DFT results

[a learned potential, harmonic, on a structure that the potential relaxed and DFT didn't] Na3PS3Se in R3m: lowest Γ-point optical phonon frequency from a machine-learned potential (negative if imaginary) = 73 1/cm, highest Γ-point phonon frequency without LO-TO splitting (machine-learning potential) = 554 1/cm, lowest phonon frequency at cell-doubling wavevectors from a machine-learning potential (negative if imaginary) = -54 1/cm, imaginary soft-mode frequency from an ML potential (most negative value, 0 if none) = -54 1/cm, MLIP maximum phonon frequency = 585 1/cm
[DFT-r2SCAN] F6Na2Ti in P321: total magnetic moment per atom = 0.00 μ_B/atom
[DFT-r2SCAN] AuSiSr in P63/mmc: average volume per atom = 24.5 Å3/atom
[DFT-r2SCAN] AlCu2RuSi in P4/mmm: heat of formation = -0.39 eV atom⁻¹
[DFT-r2SCAN] Ag2AsCuS4 in Pmn21: average volume per atom = 20.9 Å3/atom
[DFT-r2SCAN] AlV5 in P-3m1: heat of formation = -0.17 eV atom⁻¹
[DFT-r2SCAN] Al2AsCuSe2 in I-4m2: AMSET hole mobility along the second-best axis at room temperature = 55 cm2/V·s, ratio of POP to total scattering rate for holes in the pristine crystal at room temperature = 92 %, AMSET electrical conductivity at room temperature for a hole concentration of 10¹⁹ cm⁻³ = 44 S/cm, hole drift mobility μ computed using AMSET at a carrier density of 10¹⁹ cm⁻³ and 300 K = 27 cm2/V·s
[r²SCAN, averaged at 300 K] GaPSi3 in R3m: ⟨m_h*⟩ = 0.38 m_0
[optB86b-vdW] Br3GaSn in R-3: heat of formation = -0.67 eV atom⁻¹
[DFT-r2SCAN] LiTlMg2Te3 in P3m1: calculated density = 4.76 g/cm3, signed distance to the hull of all other phases (positive above) = 18 meV atom⁻¹, E_coh = 2.90 eV atom⁻¹
[anisotropic Eliashberg theory in PBEsol] LiLu2S3 in Immm: critical temperature within the anisotropic Migdal–Eliashberg formalism = 0.0 K
[Boltzmann equation in PET-OMAD, on a structure that the potential relaxed and DFT didn't] BaLiO3Y in Cmcm, temperature: 300: mean LTC at room temperature (phonon Boltzmann equation, machine-learned force field) = 3.59 W/m·K, phonon thermal conductivity in the direction of highest conductivity at room temperature from Boltzmann transport calculations with an ML potential = 5.63 W/m·K, average isotopically pure lattice thermal conductivity at room temperature (BTE, machine-learning potential) = 3.62 W/m·K, MLIP-BTE average phonon linewidth normalized by frequency at room temperature = 3.3 %, off-diagonal fraction κ_OD/κ_L at room temperature (phonon Boltzmann transport, MLFF) = 9 %, Γ_4ph/Γ_total of heat-carrying modes (300 K, BTE, ML potential) = 8 %
[r²SCAN+D4] BiS2 in C2/m: average volume per atom = 24.2 Å3/atom
[r²SCAN, of the electrons alone, at long wavelengths] In5S6Tl in P21/m: double refraction = 0.104, refr. index = 2.760
[r²SCAN+rVV10] AgBaFTe in P4/nmm: calculated density = 6.65 g/cm3, signed distance to the hull of all other phases (positive above) = -57 meV atom⁻¹, E_coh = 4.41 eV atom⁻¹
[DFT-r2SCAN] Li15Ca5LaF28 in P4mm: calculated VBM–CBM gap = 5.32 eV